Computed values

When CuAlSSe (Cc) is calculated with rSCAN, the hole mass (harmonic mean over directions) is 0.595 m_e.

When AgAlSTe (Cc) is calculated with r2SCAN+D3(BJ)+SOC, the hole mass (harmonic mean over directions) is 0.401 m_e.

When MgCd$_2$HgS$_4$ (Pm) is calculated with rSCAN, the hole mass (harmonic mean over directions) is 0.445 m_e.

When RbSiH3 (P21/m) is calculated with PBEsol, the hole mass (harmonic mean over directions) is 1.357 m_e, the shear modulus (Hill average) is 7.56 GPa, the Young's modulus (Hill average) is 18.91 GPa, the Poisson's ratio (Hill average) is 0.251 and the longitudinal speed of sound in a polycrystal is 3.173 km/s.

When Cu$_3$VSe$_3$Te (R3m) is calculated with PBEsol, the hole mass (harmonic mean over directions) is 0.471 m_e, the shear modulus (Hill average) is 23.41 GPa, the Young's modulus (Hill average) is 58.90 GPa, the elastic constant C11 is 68.21 GPa and the elastic constant C12 is 23.24 GPa.

We ran SCAN on SrPb$_3$O$_4$ (I4mm) (remark: doubtful) and found that its hole mass (harmonic mean over directions) is 2.276 m_e.

We ran AM05 on Sr2GaBiO6 (C2/m) (remark: doubtful) and found that its hole mass (harmonic mean over directions) is 1.672 m_e.

When MgBi2F8 (C2/m) is calculated with r2SCAN+D3(BJ), the hole mass (harmonic mean over directions) is 1.792 m_e and the highest zone-centre vibration of the computed cell is 538.7 cm⁻¹.

We ran MS-B86bl on CaZr2SeO8 (Cmmm) and found that its hole mass (harmonic mean over directions) is 2.711 m_e.

We ran SG4 on LiInSeTe (R3m) and found that its hole mass (harmonic mean over directions) is 0.362 m_e.

We ran HSEsol on CsRb$_2$BiF$_6$ (R3) (remark: doubtful) and found that its hole mass (harmonic mean over directions) is 3.732 m_e.

When SnInAsSe (P3m1) is calculated with r2SCAN+D3(BJ), the hole mass (harmonic mean over directions) is 0.197 m_e.